DFT results

Within r2SCAN meta-GGA, Mg30CdZnO32 (space group P4/mmm) is found to have a 1D u_rms(Mg) at 298 K of 0.064 Å, a 1D u_rms(Cd) at 298 K of 0.058 Å, a 1D u_rms(Zn) at 298 K of 0.067 Å and a 1D u_rms(O) at 298 K of 0.064 Å.
Hole-type charge carriers in maricite-type AgMgVO4 was studied in r2SCAN with spin–orbit coupling, where its Seebeck coefficient at room temperature and a carrier concentration of 1e+18 cm⁻³ equals 759 μV/K, its Seebeck coefficient at room temperature and a carrier concentration of 1e+19 cm⁻³ equals 561 μV/K, its Seebeck coefficient at room temperature and a carrier concentration of 1e+20 cm⁻³ equals 364 μV/K and its Seebeck coefficient at room temperature and a carrier concentration of 1e+21 cm⁻³ equals 177 μV/K.
Zn2WO4 (space group C2/c) was studied in r2SCAN+U, where its static k value equals 19.6.
Within HSE06 with spin–orbit coupling, mobile electrons in HfZrO4 (space group Cmmm) is found to have a Seebeck coefficient at room temperature and a carrier concentration of 1e+18 cm⁻³ of -600 μV/K, a Seebeck coefficient at room temperature and a carrier concentration of 1e+19 cm⁻³ of -403 μV/K, a Seebeck coefficient at room temperature and a carrier concentration of 1e+20 cm⁻³ of -215 μV/K and a Seebeck coefficient at room temperature and a carrier concentration of 1e+21 cm⁻³ of -71 μV/K.
TlAgTe (space group Pnma) was studied in r2SCAN and r2SCAN+rVV10, where its wavenumber of the highest-lying longitudinal polar phonon equals 135 1/cm.
Within r2SCAN+rVV10, La3YS6 (space group R-3) is found to have a F_vib including zero-point energy at 50 K of 32 meV atom⁻¹, a F_vib including zero-point energy at 100 K of 28 meV atom⁻¹, a F_vib including zero-point energy at 200 K of 9 meV atom⁻¹, a F_vib including zero-point energy at 298 K of -20 meV atom⁻¹, a F_vib including zero-point energy at 600 K of -153 meV atom⁻¹ and a F_vib including zero-point energy at 1000 K of -389 meV atom⁻¹.
Within r2SCAN+rVV10, Fe2TaTe3 (space group P21/m) is found to have a root mean square displacement (RMSD) of Te along the crystallographic a axis at 298 K of 0.097 Å, a Te rms displacement from equilibrium along b, ⟨u_b²⟩^(1/2), at 298 K of 0.096 Å and a Te c-axis RMS displacement at 298 K of 0.095 Å.
Ce2US3 (space group P-3m1) was studied in r2SCAN meta-GGA, where its net magnetization equals 0.13 Bohr magnetons per atom.
Within r2SCAN meta-GGA, La2Cu2O2TeSe (space group P4mm) is found to have a largest linear electro-optic coefficient of 0.99 pm/V, a maximum n³r of 19.3 pm/V and a maximum electro-optic figure of merit n³r/ε (ε along the field) of 0.97 pm/V.
Within r2SCAN+U, K2CrCl5·H2O (space group Pnma) is found to have a 1D u_rms(K) at 0 K of 0.073 Å, a 1D u_rms(Cr) at 0 K of 0.047 Å, a 1D u_rms(O) at 0 K of 0.073 Å, a 1D u_rms(H) at 0 K of 0.149 Å and a 1D u_rms(Cl) at 0 K of 0.066 Å.
Within r2SCAN meta-GGA, ScCuGa2 (space group Cmcm) is found to have a plasma frequency ω_p of 4.2 eV, an rms Fermi velocity of 0.53 ×10⁶ m/s, an electronic density of states N(E_F) for both spin directions of 0.37 per eV per atom, an Eliashberg coupling constant λ of 0.33, a transport e-ph coupling strength (λ_tr) of 0.35 and an energy below which phonons contribute 50% of the transport coupling constant λ_tr of 16 meV.
NiTi3Sn2(PO4)6 (space group R3) was studied in r2SCAN+U (remark: without LO-TO splitting), where its ω_max(Γ) equals 1239 1/cm.